Calculated properties

La5Co2Ni (I4/mcm); r2SCAN; Neel temperature: 455 K; magnon bandwidth: 754 meV; fastest magnon speed: 79 km/s
NbVIr₂ (No. 123); r2SCAN; Neel temperature: 253 K; mean field temperature: 383 K; Curie Weiss temperature: -325 K; magnon bandwidth: 160 meV; fastest magnon speed: 85 km/s
Tl₂Mn₂VSe₄ (No. 12); r2SCAN; Neel temperature: 311 K
Ca₂CoAgN (No. 123); r2SCAN; Neel temperature: 318 K; mean field temperature: 706 K
V₄GaSnN₂ (No. 187); r2SCAN; Neel temperature: 411 K
Ni₄GeVO₈ (No. 119); r2SCAN; Neel temperature: 141 K; mean field temperature: 216 K; Curie Weiss temperature: -22 K; magnon bandwidth: 270 meV; fastest magnon speed: 6.4 km/s
MgCo2Al (P4/mmm); r2SCAN (remark: The state that began with all its spins parallel has lost its moments, and lies 22 meV per spin above this order in r2SCAN, which is far less than parallel spins do in the model. So its spins don't follow the model, and none of these values can be relied on); Neel temperature: 667 K; fastest magnon speed: 180 km/s; slowest magnon speed: 100 km/s
olivine-type Mn₂SnSe₄; r2SCAN; Neel temperature: 74 K